Calculated properties

r²SCAN predicts that Mg$_8$Ir$_2$In [C2/m, No. 12] has a mean Mg Bader volume of 8.5 Å^3, a mean Ir Bader volume of 54.7 Å^3 and a mean In Bader volume of 53.5 Å^3.